β-BrNZr (0001)
functional: HSE06, with the vacuum from r2SCAN+rVV10
HSE06 ionization potential of the most stable surface: 6.65 eV
E$_{vac}$ − E$_C$ (HSE06): 4.32 eV

GaN: the GaN(10−10) surface with 1 O and 3 H added, structure f11d33
functional: PBEsol
E − E$_{initial}$: -0.66 eV

Cl$_3$O$_2$Pb$_2$Tl (100) (No. 12)
functional: optB86b-vdW
γ$_{surf}$: 0.41 J m-2

H2N–Si–O–Si(O)–OH dimers at −0.5% strain
functional: GGA-PBE
E$_{strain}$ + E$_{steric}$: 0.34 eV per dimer
ionization energy: 4.05 eV